Calculated properties

At the PBEsol ΔSCF on r2SCAN+rVV10 geometries level, a Si atom (in Cl4Si2; bonded to 2 Cl and Si, and to O of the surface; one of 2 alike) of reacted Si2Cl6 (split into Cl4Si2 (on La and O) and 2 × Cl (on La)) on pristine hexagonal La₂O₃(0001) (θ = 0.83 nm⁻²) (remark: not checked against measurements; other products may be lower; a little less sure, as it converged slowly) shows a Si 2p3/2 core-level shift (CLS) from the line of Si with bonds to 3 Cl and to Si in gas-phase Si₂Cl₆ of -2.49 eV.
At the RPBE level, an ordered alloy with Ni substituting for 1 of 16 W atoms in W (space group No. 229) (neutral W₁₅Ni supercell, space group Pm-3m, uniaxial tension along [100], transverse stresses relaxed) shows a true stress in tension at 1% strain of 3.18 GPa, a true stress in tension at 2.5% strain of 7.56 GPa, a true stress in tension at 5% strain of 13.8 GPa, a true stress in tension at 7.5% strain of 18.7 GPa, a true stress in tension at 10% strain of 21.2 GPa and a true stress in tension at 12.5% strain of 22.0 GPa.
At the r²SCAN level, a Zn atom (bonded to 3 O and 1 H; to 4 O without the defect; 1.72 Å from the defect) at an O vacancy holding one H (charge -1; as H on metal; the missing O was bonded to 2 Ga and 1 Zn; nearest metals Ga at 1.4 Å, Ga at 1.6 Å, Zn at 1.7 Å, Zn at 3.2 Å and Zn at 3.3 Å) in amorphous Ga-Zn-O with Ga:Zn = 1:5 (remark: such values missed their lab check; a learned potential made the glass; it may ionize in a larger cell; metals trap two of the electrons, and in HSE06 such forms are almost never as stable as charge +1) shows a zinc-67 quadrupolar coupling C_Q of 21.6 MHz and an electric field gradient asymmetry parameter of 0.23.
At the r2SCAN+rVV10 level, the reaction NH3(g) → NH2* + H* (dissociative adsorption; NH2 goes to the In atom and H to the N atom) at two bonded surface atoms (bare In and bare N) on unpassivated clean InN(11-20) surface (1.40 nm² simulation cell) shows a r(N-In), bond formed, in the product geometry of 2.07 angstrom and a r(H-N), bond formed, in the product geometry of 1.02 angstrom.